{"formula": "cubic spinel zinc orthosilicate", "xc": "HSE06", "calculated lowest direct bandgap [eV]": 4.549, "experiment": "Zn2SiO4 (willemite, R-3): band gap = 5.4 eV"}
{"formula": "HfSnGe2O8", "sg": "Cmmm", "xc": "PBEsol", "polycrystalline transverse sound velocity [km/s]": 3.893, "Θ_D (elastic) [K]": 583.4}
{"formula": "trigonal V₂Fe", "sg": "P3̄m1", "case": "fixed V₂Ru cell", "xc": "HSE06", "remark": "without LO-TO splitting", "top zone-centre optical mode [cm^-1]": 291}
{"formula": "TiTaCo2Ge2", "sg": "P4mm", "case": "on the lattice of TiTaV2Ge2", "xc": "r2SCAN", "lowest ω_opt(Γ) (< 0 if imaginary) [cm^-1]": 95.40}
{"formula": "trigonal Pb₂GeSn", "sg": "P3m1", "case": "ε_biax = -2.4% in the (0001) plane", "xc": "r2SCAN", "strain along the (0001) plane normal [%]": 1.325}
{"formula": "hexagonal VPtSi", "sg": "P6₃/mmc", "xc": "TM", "electronic density of states near the Fermi level (within about 0.2 eV) [states/eV per atom]": 1.043, "spin polarization P close to the Fermi level [%]": 41.47, "largest atomic spin magnetic moment [μB]": 0.784}
{"formula": "naquite (iron monosilicide)", "case": "ε_biax = +2% in the (001) plane", "xc": "r2SCAN", "lowest ω_opt(Γ) (< 0 if imaginary) [cm^-1]": 218.4}
{"formula": "anatase (titanium(IV) oxide)", "case": "+1% uniaxial deformation along [110]", "xc": "WC", "calculated energy gap [eV]": 2.04, "experiment": "unstrained TiO2 (anatase, I41/amd): band gap = 3.2 eV (bulk value)"}
{"formula": "rhombohedral GeSi₁₃", "sg": "R3m", "xc": "r2SCAN", "lowest ω_opt(Γ) (< 0 if imaginary) [cm^-1]": 61.67, "direction-averaged lattice contribution to the thermal conductivity at 300 K [W/(m K)]": 79.05, "phonon thermal conductivity κ_ph in the plane normal to c at 300 K [W/(m K)]": 93.32, "lattice thermal conductivity κ_L along c at 300 K [W/(m K)]": 50.50, "average lattice thermal conductivity of the isotopically pure crystal at 300 K [W/(m K)]": 86.38}
{"formula": "tetragonal ZrCoNiSi₂", "sg": "I4̄m2", "case": "+2% uniaxial deformation along [001], cell otherwise fixed", "xc": "PBEsol", "electronic density of states near the Fermi level (within about 0.2 eV) [states/eV per atom]": 0.724, "spin polarization P close to the Fermi level [%]": 13.55, "largest atomic spin magnetic moment [μB]": 0.325, "strain energy per atom [meV per atom]": 5.157, "uniaxial stress (tension positive) [GPa]": 5.901}
{"formula": "hexagonal HfZrCSb", "sg": "P6₃mc", "xc": "HSE06", "remark": "without LO-TO splitting", "top zone-centre optical mode [cm^-1]": 568}
{"formula": "InAl2NAs2", "sg": "P3m1", "xc": "r2SCAN", "lattice constant a [Å]": 3.858, "length of lattice vector c [Å]": 9.368, "crystallographic density D_x [g/cm³]": 4.574, "mean NN distance [Å]": 2.210, "mean bond length at the In site for 3-fold coordination [Å]": 2.312}
{"formula": "tetragonal Ta₅Ni₂", "sg": "I4/mmm", "xc": "r2SCAN", "remark": "without LO-TO splitting", "top zone-centre optical mode [cm^-1]": 216}
{"formula": "tetragonal La₃Ga₂", "sg": "I4/mmm", "xc": "WC", "V/N [Å^3/atom]": 27.5}
{"formula": "Ti4MoWC4", "sg": "Pm", "case": "+1.5% biaxial strain in the (001) plane", "xc": "r2SCAN", "V/N [Å^3/atom]": 11.9}
{"formula": "orthorhombic Ga₃N₂As", "sg": "Imm2", "xc": "HSE12", "V/N [Å^3/atom]": 14.4}